First-principles data

the reaction RuCp2* → Ru(cyclo[CCHCHCHCH])(Cp)* + H* on Ru(0001) precovered with 1.3 (Cp) per nm² (1.59 nm² cell) was studied in optB88-vdW//rev-vdW-DF2 (remark: the same calculation in rev-vdW-DF2 missed its lab check on clean surfaces' barriers; any barrier to entering the layer is left out), where its energy of the transition state relative to the gas-phase reactant equals -0.56 eV.

C$_2$H$_2$(ads) → CHC(ads) + H(ads) on Mo(110) at an O precoverage of 10.7 nm⁻² (1.12 nm² cell) was studied in rev-vdW-DF2 (remark: this method missed its lab check on clean surfaces' barriers; the layer has a lower arrangement that the search missed; the layer rearranges into a higher form than its reference, and a lower one may exist; any barrier to entering the layer is left out), where its energy of the transition state relative to the gas-phase reactant equals -1.95 eV.